Calculated properties

When a single scandium solute atom on a substitutional site 2.2 Å below the (111) surface of iridium is calculated with r2SCAN+rVV10 on rescaled rev-vdW-DF2 geometries (remark: the same calculation in rev-vdW-DF2 missed its lab check on pure metals), the substitution energy (Sc taken from solid Sc, Ir returned to solid Ir) is -2.96 eV and the segregation energy (from the like site 4.4 Å deep, negative if this site is favored) is -0.73 eV.
When a single Zn-for-Al substitution 4.3 Å under the mixed Al–Rh termination of RhAl(110) is calculated with BEEF-vdW on rescaled rev-vdW-DF2 geometries (remark: the same calculation in rev-vdW-DF2 missed its lab check on pure metals), the substitution energy (Zn taken from solid Zn, Al returned to solid Al) is 1.06 eV.
We ran BEEF-vdW on rescaled rev-vdW-DF2 geometries on chlorine incorporated at one Si lattice site 3.1 Å beneath the Si-terminated (111) surface of TiSi<sub>2</sub> (C54) (unit cell with a < b < c) (remark: the same calculation in rev-vdW-DF2 missed its lab check on pure metals; the clean surface is partly reconstructed) and found that its substitution energy (Cl taken from gaseous HCl minus ½ H2, Si returned to solid Si) is 2.34 eV and its segregation energy (from the like site 4.4 Å deep, negative if this site is favored) is -0.05 eV.
We ran r2SCAN+rVV10 on rescaled rev-vdW-DF2 geometries on Cu in place of one Rh atom 3.7 Å below the Rh(100) surface (remark: the same calculation in rev-vdW-DF2 missed its lab check on pure metals) and found that its substitution energy (Cu taken from solid Cu, Rh returned to solid Rh) is 0.40 eV.
When one Ag dopant at a first-layer W lattice site of the W(110) slab is calculated with r2SCAN+rVV10 on rescaled rev-vdW-DF2 geometries (remark: the same calculation in rev-vdW-DF2 missed its lab check on pure metals), the substitution energy (Ag taken from solid Ag, W returned to solid W) is 0.68 eV and the segregation energy (from the like site 4.4 Å deep, negative if this site is favored) is -1.95 eV.
When W-substituted hexagonal MoSi<sub>2</sub>(10-11) (one Mo site, 1.2 Å below the Si-terminated surface) is calculated with r2SCAN+rVV10 on rescaled rev-vdW-DF2 geometries (remark: the same calculation in rev-vdW-DF2 missed its lab check on pure metals), the substitution energy (W taken from solid W, Mo returned to solid Mo) is 0.50 eV and the segregation energy (from the like site 4.6 Å deep, negative if this site is favored) is -0.02 eV.
We ran rev-vdW-DF2 on P in place of one Si atom in the top plane of the Si-terminated ZrSi2(021) surface (axes c < a < b) (remark: this method missed its lab check on pure metals) and found that its substitution energy (P taken from gaseous PH3 minus 3/2 H2, Si returned to solid Si) is -1.51 eV and its segregation energy (from the like site 5.6 Å deep, negative if this site is favored) is -0.81 eV.
When the Sb_Ir defect 0.3 Å beneath the Al/Ir-terminated (110) surface of IrAl (Sb shifts off the site during geometry optimization) is calculated with r2SCAN+rVV10 on rescaled rev-vdW-DF2 geometries (remark: the same calculation in rev-vdW-DF2 missed its lab check on pure metals), the substitution energy (Sb taken from gaseous SbH3 minus 3/2 H2, Ir returned to solid Ir) is -0.53 eV and the segregation energy (from the like site 4.4 Å deep, negative if this site is favored) is -4.34 eV.
We ran rev-vdW-DF2 on the As_Co defect 0.2 Å beneath the Al/Co-terminated (110) surface of CoAl (As shifts off the site during geometry optimization) (remark: this method missed its lab check on pure metals) and found that its substitution energy (As taken from gaseous AsH3 minus 3/2 H2, Co returned to ferromagnetic solid Co) is -0.99 eV and its segregation energy (from the like site 4.1 Å deep, negative if this site is favored) is -3.21 eV.
When substitutional O at the Ta site 0.8 Å below the Si-terminated TaSi<sub>2</sub>(10-12) surface (O shifts off the site during geometry optimization) is calculated with BEEF-vdW on rescaled rev-vdW-DF2 geometries (remark: the same calculation in rev-vdW-DF2 missed its lab check on pure metals; a host atom moved far off its site; metastable, as a structure with a displaced host atom lies lower), the substitution energy (O taken from gaseous H2O minus H2, Ta returned to solid Ta) is 1.72 eV and the segregation energy (from the like site 4.2 Å deep, negative if this site is favored) is -2.51 eV.
When O_Si in CsCl-type RuSi(110) (Ru/Si termination, site depth 4.2 Å) (O shifts off the site during geometry optimization) is calculated with r2SCAN+rVV10 on rescaled rev-vdW-DF2 geometries (remark: the same calculation in rev-vdW-DF2 missed its lab check on pure metals), the substitution energy (O taken from gaseous H2O minus H2, Si returned to solid Si) is 3.55 eV.
When the O_Sc defect 2.6 Å beneath the Al/Sc-terminated (111) surface of Al<sub>3</sub>Sc (O shifts off the site during geometry optimization) is calculated with RPBE on rescaled rev-vdW-DF2 geometries (remark: the same calculation in rev-vdW-DF2 missed its lab check on pure metals; metastable, as the impurity lies lower away from the site), the substitution energy (O taken from gaseous H2O minus H2, Sc returned to solid Sc) is 1.62 eV and the segregation energy (from the like site 4.9 Å deep, negative if this site is favored) is -0.44 eV.